amorphous In-Ga-Zn oxide (In:Ga:Zn = 1:3:2), O atom (bonded to 1 In and 3 Zn; 3.73 Å from the defect) at an O vacancy holding two H (charge +2; as one H on metal and a hydroxyl; the missing O was bonded to 2 Ga and 1 Zn; nearest metals Ga at 1.7 Å, Zn at 1.9 Å, Ga at 2.5 Å, Ga at 3.1 Å and In at 3.5 Å) | r²SCAN (remark: such values missed their lab check; a learned potential made the glass) | ¹⁷O quadrupole coupling constant (C_Q) 2.42 MHz | η<sub>Q</sub> 0.36
amorphous ternary oxide containing indium and zinc in a mole ratio of 1 to 1, O atom (bonded to 3 In and 1 Zn; 2.86 Å from the defect) at an O vacancy (charge +2; the missing O was bonded to 2 In and 1 Zn; nearest metals In at 2.1 Å, Zn at 2.2 Å, In at 2.3 Å, Zn at 2.9 Å and In at 2.9 Å) | HSE06 on r2SCAN geometries (remark: such values missed their lab check; a learned potential made the glass) | ¹⁷O quadrupole coupling constant (C_Q) 2.76 MHz
amorphous In-Ga-Zn oxide (In:Ga:Zn = 10:1:1), O atom (bonded to 2 In and 1 Zn; to 3 In without the defect; 3.55 Å from the defect) at interstitial H (charge -1; as a hydroxyl; nearest metals In at 2.4 Å, In at 2.5 Å, In at 2.6 Å, In at 2.7 Å and In at 2.9 Å) | r²SCAN (remark: such values missed their lab check; a learned potential made the glass; the structure isn't a minimum in HSE06; it may ionize in a larger cell; metals trap two of the electrons, and in HSE06 such forms are almost never as stable as charge +1; includes a lasting rearrangement of the glass) | ¹⁷O quadrupole coupling constant (C_Q) 4.84 MHz | η<sub>Q</sub> 0.31
amorphous ternary oxide containing indium and gallium in a mole ratio of 2 to 1, O atom (bonded to 3 In and 1 Ga at 2.04 to 2.26 Å), quenched structure 2, no defects | LAK on r2SCAN geometries (remark: such values missed their lab check; a learned potential made the glass) | ¹⁷O quadrupole coupling constant (C_Q) -1.54 MHz
amorphous ternary oxide containing gallium and zinc in a mole ratio of 2 to 1, O atom (bonded to 2 Ga and 1 Zn; 2.44 Å from the defect) at interstitial H (charge -1; as a hydroxyl; nearest metals Ga at 2.5 Å, Ga at 2.5 Å, Zn at 2.6 Å, Zn at 2.7 Å and Ga at 3.1 Å) | r²SCAN (remark: such values missed their lab check; a learned potential made the glass; metals trap two of the electrons, and in HSE06 such forms are almost never as stable as charge +1; includes a lasting rearrangement of the glass) | ¹⁷O quadrupole coupling constant (C_Q) 5.07 MHz | η<sub>Q</sub> 0.40
amorphous In<sub>2</sub>O<sub>3</sub>, O atom (bonded to 4 In at 2.10 to 2.38 Å), quenched structure 4, no defects | r²SCAN (remark: such values missed their lab check; a learned potential made the glass) | ¹⁷O quadrupole coupling constant (C_Q) -1.40 MHz | η<sub>Q</sub> 0.80
amorphous ternary oxide containing gallium and zinc in a mole ratio of 5 to 1, O atom (bonded to 2 Ga and 1 Zn; 2.71 Å from the defect) at interstitial H (charge -1; as H on metal; nearest metals Ga at 1.6 Å, Ga at 2.1 Å, Ga at 3.0 Å, Ga at 3.1 Å and Zn at 3.3 Å) | r²SCAN (remark: such values missed their lab check; a learned potential made the glass; usually not the lowest form at this charge; includes a lasting rearrangement of the glass) | ¹⁷O quadrupole coupling constant (C_Q) 4.73 MHz | η<sub>Q</sub> 0.83
In-Ga-Zn oxide (amorphous, 1:4:1 metal atomic ratio), O atom (bonded to 3 Ga; 2.94 Å from the defect) at an O vacancy holding one H (charge +1; as H on metal; the missing O was bonded to 3 Ga; nearest metals Ga at 1.8 Å, Ga at 2.0 Å, Ga at 2.2 Å, Ga at 3.1 Å and Zn at 3.1 Å) | HSE06 on r2SCAN geometries (remark: such values missed their lab check; a learned potential made the glass) | ¹⁷O quadrupole coupling constant (C_Q) 5.25 MHz
amorphous InGaZnO<sub>4</sub> generated with a cooling rate of 270 K/ps, O atom (bonded to 2 In and 1 Ga; 3.41 Å from the defect) at an O vacancy holding one H (charge +1; as H on metal; the missing O was bonded to 1 In, 1 Ga and 1 Zn; nearest metals Ga at 1.8 Å, Zn at 1.9 Å, In at 2.2 Å, Zn at 3.2 Å and Ga at 3.2 Å) | LAK on r2SCAN geometries (remark: such values missed their lab check; a learned potential made the glass) | ¹⁷O quadrupole coupling constant (C_Q) 4.71 MHz
amorphous ternary oxide containing indium and zinc in a mole ratio of 1 to 5, O atom (bonded to 3 Zn; to 4 Zn without the defect; 2.82 Å from the defect) at an O vacancy holding one H (charge +1; as H on metal; the missing O was bonded to 4 Zn; nearest metals Zn at 1.8 Å, Zn at 1.8 Å, Zn at 2.4 Å, Zn at 2.9 Å and Zn at 3.1 Å) | LAK on r2SCAN geometries (remark: such values missed their lab check; a learned potential made the glass) | ¹⁷O quadrupole coupling constant (C_Q) -2.46 MHz
amorphous In-Ga-Zn oxide (In:Ga:Zn = 3:2:1), O atom (bonded to 1 In, 2 Ga and 1 Zn; 2.38 Å from the defect) at an O vacancy holding one H (charge -1; as H on metal; the missing O was bonded to 2 In and 2 Ga; nearest metals Ga at 2.0 Å, In at 2.1 Å, In at 2.2 Å, Ga at 2.2 Å and In at 3.5 Å) | r²SCAN (remark: such values missed their lab check; a learned potential made the glass; metals trap two of the electrons, and in HSE06 such forms are almost never as stable as charge +1; the sign means little, as η is near 1) | ¹⁷O quadrupole coupling constant (C_Q) -2.31 MHz | η<sub>Q</sub> 0.94
In-Ga-Zn oxide (amorphous, 2:2:1 metal atomic ratio), O atom (bonded to 3 In and 1 Ga at 1.97 to 2.33 Å), quenched structure 6, no defects | LAK on r2SCAN geometries (remark: such values missed their lab check; a learned potential made the glass) | ¹⁷O quadrupole coupling constant (C_Q) -2.18 MHz
amorphous ternary oxide containing indium and gallium in a mole ratio of 1 to 1, O atom (bonded to 2 In and 1 Ga; 2.80 Å from the defect) at an O vacancy holding one H (charge -1; as H on metal; the missing O was bonded to 1 In and 2 Ga; nearest metals Ga at 1.9 Å, Ga at 2.1 Å, In at 2.2 Å, In at 3.5 Å and Ga at 3.7 Å) | LAK on r2SCAN geometries (remark: such values missed their lab check; a learned potential made the glass; metals trap two of the electrons, and in HSE06 such forms are almost never as stable as charge +1) | ¹⁷O quadrupole coupling constant (C_Q) 5.01 MHz
amorphous ternary oxide containing indium and gallium in a mole ratio of 1 to 2, O atom (bonded to 3 Ga; 2.88 Å from the defect) at an O vacancy holding two H (charge 0; as two H on metals; the missing O was bonded to 1 In and 2 Ga; nearest metals Ga at 1.9 Å, In at 2.4 Å, In at 3.1 Å, Ga at 3.3 Å and Ga at 3.4 Å) | r²SCAN (remark: such values missed their lab check; a learned potential made the glass; includes a lasting rearrangement of the glass) | ¹⁷O quadrupole coupling constant (C_Q) 6.31 MHz | η<sub>Q</sub> 0.10
amorphous ternary oxide containing indium and zinc in a mole ratio of 5 to 1, O atom (bonded to 3 In and 1 Zn; to 4 In and 1 Zn without the defect; 2.93 Å from the defect) at interstitial H (charge -1; as a hydroxyl; nearest metals Zn at 2.4 Å, Zn at 2.5 Å, In at 2.7 Å, In at 2.7 Å and In at 3.5 Å) | HSE06 on r2SCAN geometries (remark: such values missed their lab check; a learned potential made the glass; it may ionize in a larger cell; metals trap two of the electrons, and in HSE06 such forms are almost never as stable as charge +1; includes a lasting rearrangement of the glass; the sign means little, as η is near 1) | ¹⁷O quadrupole coupling constant (C_Q) -1.31 MHz
In-Ga-Zn oxide (amorphous, 4:1:1 metal atomic ratio), O atom (bonded to 2 In, 1 Ga and 1 Zn at 2.00 to 2.13 Å), quenched structure 4, no defects | r2SCAN with semicore states (remark: such values missed their lab check; a learned potential made the glass) | ¹⁷O quadrupole coupling constant (C_Q) -1.76 MHz
amorphous In-Ga-Zn oxide (In:Ga:Zn = 2:1:1), O atom (bonded to 3 In and 1 Ga at 1.88 to 2.45 Å), defect-free, quenched sample 3 | r2SCAN with semicore states (remark: such values missed their lab check; a learned potential made the glass) | ¹⁷O quadrupole coupling constant (C_Q) 2.67 MHz
In-Ga-Zn oxide (amorphous, 3:1:1 metal atomic ratio), O atom (bonded to 2 In and 1 Ga; 3.27 Å from the defect) at an O vacancy (charge 0; the missing O was bonded to 3 In and 1 Ga; nearest metals In at 1.7 Å, Ga at 1.7 Å, In at 2.6 Å, In at 2.8 Å and In at 3.5 Å) | r²SCAN (remark: such values missed their lab check; a learned potential made the glass) | ¹⁷O quadrupole coupling constant (C_Q) 5.68 MHz | η<sub>Q</sub> 0.68
In-Ga-Zn oxide (amorphous, 5:1:3 metal atomic ratio), O atom (bonded to 2 In and 2 Zn; 3.01 Å from the defect) at interstitial H (charge +1; as a hydroxyl; nearest metals Zn at 2.2 Å, Ga at 2.4 Å, In at 2.5 Å, In at 2.8 Å and In at 2.9 Å) | HSE06 on r2SCAN geometries (remark: such values missed their lab check; a learned potential made the glass) | ¹⁷O quadrupole coupling constant (C_Q) 2.48 MHz
amorphous ternary oxide containing gallium and zinc in a mole ratio of 1 to 1, O atom (bonded to 2 Ga and 1 Zn; 2.89 Å from the defect) at an O vacancy holding two H (charge 0; as two H on metals; the missing O was bonded to 2 Ga and 2 Zn; nearest metals Ga at 1.9 Å, Zn at 2.3 Å, Zn at 2.7 Å, Zn at 3.0 Å and Ga at 3.0 Å) | HSE06 on r2SCAN geometries (remark: such values missed their lab check; a learned potential made the glass) | ¹⁷O quadrupole coupling constant (C_Q) 5.42 MHz
In-Ga-Zn oxide (amorphous, 1:1:2 metal atomic ratio), O atom (bonded to 1 In, 1 Ga and 1 Zn at 1.84 to 2.25 Å), quenched structure 4, no defects | r2SCAN with semicore states (remark: such values missed their lab check; a learned potential made the glass) | ¹⁷O quadrupole coupling constant (C_Q) 3.72 MHz
amorphous In-Ga-Zn oxide (In:Ga:Zn = 1:1:4), O atom (bonded to 1 Ga and 3 Zn; 3.62 Å from the defect) at interstitial H (charge -1; as a hydroxyl; nearest metals Zn at 2.5 Å, Zn at 2.5 Å, Zn at 2.5 Å, Zn at 2.6 Å and Zn at 3.1 Å) | LAK on r2SCAN geometries (remark: such values missed their lab check; a learned potential made the glass; metals trap two of the electrons, and in HSE06 such forms are almost never as stable as charge +1) | ¹⁷O quadrupole coupling constant (C_Q) 1.89 MHz
amorphous ternary oxide containing indium and zinc in a mole ratio of 2 to 1, O atom (bonded to 2 In and 2 Zn; to 2 In and 1 Zn without the defect; 3.77 Å from the defect) at interstitial H (charge +1; as a hydroxyl; nearest metals Zn at 2.7 Å, In at 2.7 Å, In at 2.9 Å, Zn at 3.0 Å and In at 3.2 Å) | HSE06 on r2SCAN geometries (remark: such values missed their lab check; a learned potential made the glass) | ¹⁷O quadrupole coupling constant (C_Q) -1.99 MHz
In-Ga-Zn oxide (amorphous, 3:1:2 metal atomic ratio), O atom (bonded to 2 In, 1 Ga and 1 Zn; 2.54 Å from the defect) at interstitial H (charge -1; as H on metal; nearest metals In at 1.8 Å, Ga at 2.2 Å, Zn at 2.3 Å, In at 3.1 Å and In at 3.3 Å) | LAK on r2SCAN geometries (remark: such values missed their lab check; a learned potential made the glass; usually not the lowest form at this charge) | ¹⁷O quadrupole coupling constant (C_Q) 3.27 MHz
amorphous ternary oxide containing gallium and zinc in a mole ratio of 1 to 5, O atom (bonded to 1 Ga and 3 Zn at 1.92 to 2.15 Å), quenched structure 1, no defects | r2SCAN with semicore states (remark: such values missed their lab check; a learned potential made the glass) | ¹⁷O quadrupole coupling constant (C_Q) -2.33 MHz
amorphous ternary oxide containing indium and zinc in a mole ratio of 1 to 3, O atom (bonded to 3 In and 1 Zn; 3.25 Å from the defect) at an O vacancy (charge 0; the missing O was bonded to 2 In and 2 Zn; nearest metals In at 1.7 Å, Zn at 2.3 Å, In at 2.5 Å, Zn at 2.6 Å and Zn at 3.1 Å) | LAK on r2SCAN geometries (remark: such values missed their lab check; a learned potential made the glass; it may ionize in a larger cell; includes a lasting rearrangement of the glass; the sign means little, as η is near 1) | ¹⁷O quadrupole coupling constant (C_Q) -3.08 MHz
In-Ga-Zn oxide (amorphous, 2:1:3 metal atomic ratio), O atom (bonded to 3 In and 1 Zn at 2.09 to 2.26 Å), quenched structure 2, no defects | HSE06 on r2SCAN geometries (remark: such values missed their lab check; a learned potential made the glass) | ¹⁷O quadrupole coupling constant (C_Q) 3.86 MHz
In-Ga-Zn oxide (amorphous, 1:3:6 metal atomic ratio), O atom (bonded to 2 In, 1 Ga and 1 Zn; 2.57 Å from the defect) at an O vacancy holding one H (charge +1; as H on metal; the missing O was bonded to 2 In, 1 Ga and 1 Zn; nearest metals In at 1.8 Å, Zn at 2.2 Å, Ga at 2.2 Å, In at 2.5 Å and Zn at 3.4 Å) | r²SCAN (remark: such values missed their lab check; a learned potential made the glass; includes a lasting rearrangement of the glass) | ¹⁷O quadrupole coupling constant (C_Q) -2.77 MHz | η<sub>Q</sub> 0.49
amorphous In-Ga-Zn oxide (In:Ga:Zn = 5:1:6), O atom (bonded to 2 In and 1 Zn; to 2 In and 2 Zn without the defect; 3.51 Å from the defect) at interstitial H (charge -1; as a hydroxyl; nearest metals In at 2.6 Å, In at 2.7 Å, In at 2.7 Å, Zn at 2.8 Å and Ga at 2.9 Å) | r²SCAN (remark: such values missed their lab check; a learned potential made the glass; metals trap two of the electrons, and in HSE06 such forms are almost never as stable as charge +1; includes a lasting rearrangement of the glass) | ¹⁷O quadrupole coupling constant (C_Q) 3.96 MHz | η<sub>Q</sub> 0.53
amorphous In-Ga-Zn oxide (In:Ga:Zn = 2:1:2), O atom (neighbours Ga at 1.97 Å (which has 3 O), Zn at 2.01 Å (4 O), In at 2.15 Å (4 O), In at 2.32 Å (6 O); 2.5 Å from the defect) at an O vacancy (charge 0; the missing O was bonded to 1 In, 1 Ga and 1 Zn; nearest metals Ga at 1.5 Å, Zn at 1.6 Å, In at 2.2 Å, Zn at 3.3 Å and Zn at 3.4 Å) | LAK on r2SCAN geometries (remark: such values missed their lab check; a learned potential made the glass) | ¹⁷O quadrupole coupling constant (C_Q) 1.73 MHz | η<sub>Q</sub> 0.44
amorphous In-Ga-Zn oxide (In:Ga:Zn = 4:2:3), O atom (bonded to 1 In, 1 Ga and 1 Zn at 1.80 to 2.06 Å), defect-free, quenched sample 6 | HSE06 on r2SCAN geometries (remark: such values missed their lab check; a learned potential made the glass) | ¹⁷O quadrupole coupling constant (C_Q) 4.91 MHz
amorphous Ga2O3, O atom (bonded to 3 Ga; to 4 Ga without the defect; 2.69 Å from the defect) at an O vacancy (charge +2; the missing O was bonded to 4 Ga; nearest metals Ga at 1.9 Å, Ga at 2.1 Å, Ga at 2.4 Å, Ga at 2.6 Å and Ga at 3.1 Å) | HSE06 on r2SCAN geometries (remark: such values missed their lab check; a learned potential made the glass) | ¹⁷O quadrupole coupling constant (C_Q) 5.53 MHz